1. trigonal Hf2O9SnSr3 (space group No. 164): r²SCAN calculated smallest direct gap 5.373 eV